DFT results

Crystal; Symmetry; System; Functional; Surface formation energy [J/m^2]
ZrTi2; P6/mmm; (11-22) surface; r2SCAN; 1.9